Simulation summary

Formula	Case	Theory	Remark	Result
a free-standing (112) film of 8 cation layers cut from tetragonal (P42/nmc) HfO2	indexed on a 3.6 × 3.6 × 5.2 Å cell, with 1 × (O replaced by 2 Cl) on each face per 36 Å² cell	r²SCAN+rVV10	not checked against measurements; it may have no barrier to the lower form; only metastable; the k-mesh can miss a band edge	VBM depth below the mean vacuum level of the two faces 8.43 eV; electron affinity averaged over both surfaces 4.33 eV; calculated bandgap energy (counting any surface states) 4.10 eV
free-standing (001) slab of nonpolar orthorhombic (Pbcn) Hf0.5Zr0.5O2 with 2 cation layers	orientation given in the axes of a 5.0 × 5.7 × 5.2 Å cell, Hf planes alternating with Zr planes, both faces clean	HSE06 on r²SCAN+rVV10 geometries	not checked against measurements; the film left that phase as it relaxed, and what it became depends on the search; the k-mesh can miss a band edge	VBM depth below the mean vacuum level of the two faces 7.79 eV; electron affinity averaged over both surfaces 2.02 eV; calculated bandgap energy (counting any surface states) 5.77 eV
M-phase (P21/c) ZrO2 (110) film with 8 layers of metal ions and vacuum on both sides	after adsorption of 3 H2O per 39 Å² on each of the two surfaces	r²SCAN+rVV10	the same calculation in HSE06 missed its lab check; sensitive to the arrangement of H; the k-mesh can miss a band edge	bulk-referenced ionization potential (average of the two surfaces) 6.24 eV
free-standing TiO2 in the rutile structure (P42/mnm, (110) slab, thickness = 4 cation layers)	bare slab subjected to a biaxial strain of -2%	r²SCAN+rVV10	not checked against measurements; the k-mesh can miss a band edge	VBM depth below the mean vacuum level of the two faces 7.88 eV; electron affinity averaged over both surfaces 5.33 eV; calculated bandgap energy (counting any surface states) 2.54 eV
vacuum-separated HfO2 (001) slab containing 6 cation planes and constructed from the non-centrosymmetric orthorhombic structure (space group Pca2_1)	polar axis c, 1×2 cell, with 2 × (OH⁻ added on the positive face and H⁺ added on the negative face), doped with 1 Al for Hf and 1 interstitial H per 52 Å² cell, dopants in the outermost cation layer at the polarization's positive face	one-shot HSE06 on r²SCAN+rVV10 orbitals and geometries	not checked against measurements; sensitive to the arrangement of H; the k-mesh can miss a band edge	ionization energy I at the face with positive polarization charge 7.41 eV; VBM depth below the vacuum level of the negative polar face 6.63 eV; electron affinity E_vac − E_C on the side with positive bound polarization charge 2.09 eV; EA of the negatively polarized surface 1.32 eV; calculated bandgap energy (counting any surface states) 5.32 eV